Computed values

formula & symmetry & system & method & total spin moment m_s of the cell [μ_B] & maximum local spin moment [μ_B] \\
\hline
GeHf₅N₈ & No. 82 & V_N (q = 0) (next to 1 Ge and 2 Hf), simulation box of 28 atoms & DFT (PBE) & 1 & 0.069 \\